DFT results

[r²SCAN+rVV10] TcTe2Cl12 (R-3m): formation energy = -0.84 eV atom⁻¹